Simulation summary

[TASK on r²SCAN geometries] P-4m2 phase of Si₃Ge with manganese substituted for 2.08% of its silicon atoms (7.5×10²⁰ dopants per cm³), ordered alloy, charge-neutral dopants repeated periodically, Si_2Ge_2-coordinated site, cell at the pristine-host r2SCAN lattice, site symmetry mm2 (C2v), spin-orbit omitted (remark: not checked against measurements; another form is close in energy, and other methods may prefer it; its carriers are neither clearly free nor bound; the valence band edge is ill-defined): shift on doping of the fourth-lowest level into which the valence band edge splits (majority spin) = 0.575 eV, spectral weight of the fourth-lowest level into which the valence band edge splits (majority spin) = 29 %